Simulation summary

When the gas-phase reaction Hf(SMe)4 → Hf(SMe)3 + SMe is calculated with a collision-limit estimate on r2SCAN-D4//PBE0-D3(BJ) (remark: not checked against measurements), the log10 of an upper bound on the high-pressure rate constant in s⁻¹ at 200 °C is -22.2, the log10 of an upper bound on the high-pressure rate constant in s⁻¹ at 300 °C is -15.0 and the log10 of an upper bound on the high-pressure rate constant in s⁻¹ at 400 °C is -9.9.
We ran a collision-limit estimate on PBE0-D3(BJ) on the gas-phase reaction TiF4 → TiF3 + F (remark: not checked against measurements) and found that its log10 of an upper bound on the high-pressure rate constant in s⁻¹ at 200 °C is -42.0, its log10 of an upper bound on the high-pressure rate constant in s⁻¹ at 300 °C is -31.6 and its log10 of an upper bound on the high-pressure rate constant in s⁻¹ at 400 °C is -24.3.
We ran a collision-limit estimate on CCSD(T)//PBE0-D3(BJ) on the gas-phase reaction VO(OH)3 → VO(OH)2 + OH (remark: not checked against measurements) and found that its log10 of an upper bound on the high-pressure rate constant in s⁻¹ at 200 °C is -25.4, its log10 of an upper bound on the high-pressure rate constant in s⁻¹ at 300 °C is -17.8 and its log10 of an upper bound on the high-pressure rate constant in s⁻¹ at 400 °C is -12.4.